H-decorated V_Ga near the SiO$_{2}$/polar-face GaN interface, interface 1 (SiO$_{2}$ on Ga-polar GaN(0001)), 3.3 Å into the GaN by HSE (remark: one site in one model; one charge is only metastable; the defect moves or rebonds away from this site; a broken-symmetry spin state; this method missed its lab check) → transition level above valence band of GaN (+2/+1) -0.07 eV